Computed values

cubic AlNi [Pm-3m], randomly distributed substitutional Pt on Ni sites, 25.0 per 100 lattice sites, or 50% of the Ni sites by PBEsol → shortest distance from Ni to the nearest Ni 2.83 Å, shortest distance from Ni to the nearest Pt 2.81 Å, shortest distance from Ni to the nearest Al 2.41 Å, shortest distance from Pt to the nearest Pt 2.86 Å, shortest distance from Pt to the nearest Al 2.50 Å, shortest distance from Al to the nearest Al 2.67 Å